Calculated properties

When Cu at the Σ9 symmetric tilt grain boundary with [1-10] tilt axis and (114) habit plane in fcc Ir (one impurity atom per 1.25 nm²) is calculated with r2SCAN (remark: not checked against measurements; the parted cell's thin grains changed as it relaxed), the surface binding energy of the solute relative to a substitutional site in bulk Ir, negative for binding, at the most stable site on either fracture surface is -0.89 eV.